First-principles data

formula	space group	system	method	result
Al4YZn	#63	-	r²SCAN	ε2^inter(0.5 eV) 102; ε2^inter(0.75 eV) 82; ε2^inter(1 eV) 72; ε2^inter(1.25 eV) 54; ε2^inter(1.5 eV) 39; ε2^inter(2 eV) 29
Ag6AlF12	R-3	-	r²SCAN	mean Bader effective charge QB of Ag 1.06 e; mean Bader effective charge QB of Al 2.63 e; mean Bader effective charge QB of F -0.75 e
Cu6HfY	#25	-	r²SCAN	C44 33.7 GPa; C55 33.4 GPa; C66 39.9 GPa
Ni5Rh4Ru	#12	-	r²SCAN	site-resolved magnetic moment (Ru) 0.94 Bohr magnetons
HgS2Ta	#166	-	r²SCAN+rVV10	L* value 70; a* value 5; CIELAB b* (+ yellow, − blue) 8; C* value in CIELAB color space 10
ZrSnSb	P4/nmm	-	r²SCAN	real part of the dielectric function at 633 nm 13; imaginary relative permittivity (2nk) at 633 nm 17
RbV3O8	P21/m	-	r²SCAN	electron density-of-states effective mass 4.8 m_0; effective density of states in the conduction band at 300 K 2.6e+20 per cm³; energy of the next conduction band above the lowest one 0.32 eV; effective mass of holes 8.5 m_0; density of states effective mass of holes 8.2 m_0; NV (300 K) 5.8e+20 per cm³
AuIn3Pt2Y3	#189	-	r²SCAN	ε2^inter(0.5 eV) 18; ε2^inter(0.75 eV) 14; ε2^inter(1 eV) 17; ε2^inter(1.25 eV) 22; ε2^inter(1.5 eV) 33; ε2^inter(2 eV) 25
Cl3Cu3GdH6O6	#164	-	r²SCAN	in-plane electron effective mass m*ab 17 m_0
AmLaMn2O6	#26	-	r²SCAN+U shifted to the HSE06 gap	index of refraction for a-polarized light (589 nm) 2.54; index of refraction along b at a wavelength of 589 nm 3.13; refractive index along the c axis at 589 nm 2.97
As4La2PtRh3	#115	-	r²SCAN	N(EF) including spin-orbit coupling 0.55 per eV per atom
Ni4P4TiZr2	#6	-	r²SCAN	absorption cross section per particle volume (C_abs/V) for a small sphere immersed in water, 400 to 700 nm 14 μm²/μm³; absorption cross section per particle volume (C_abs/V) for a small sphere immersed in water, 700 to 1350 nm 4.1 μm²/μm³
CoITe	#59	-	r²SCAN+rVV10	enthalpy of formation -0.14 eV/atom
CNO2Y4	#139	-	r²SCAN	V/N 14.7 Å^3/atom
TiNbZnSn	Pmmm	-	r²SCAN	partial DOS of Ti 3d states at EF per eV and Ti atom 0.92; partial DOS of Nb 4d states at EF per eV and Nb atom 0.67; partial DOS of Zn 3d states at EF per eV and Zn atom 0.016; partial DOS of Sn 5s states at EF per eV and Sn atom 0.015; partial DOS of Sn 5p states at EF per eV and Sn atom 0.13
YPtCuSn2	I-4m2	119Sn Mössbauer spectrum	r²SCAN	Sn isomer shift δ (vs. CaSnO3 or SnO2) 1.59 mm/s; quadrupole splitting ΔEQ of Sn -0.66 mm/s; Sn-site Vzz 7.46 ×10²¹ V/m²; EFG asymmetry parameter η at the Sn site 0.62